DFT results

Compound; System; Theory; Shortest nonbonded distance from Mo of the adsorbed species to Cl of the substrate surface [angstrom]; Largest adsorption-induced change in Mo-F bond length [angstrom]
MoF₆ adsorbed on chlorinated m-HfO₂(1̄11) (2.3 nm⁻² terminal Cl, 6.9 nm⁻² bridging Cl); undissociated, 0.76 molecules/nm²; r2SCAN+rVV10; 4.00; 0.009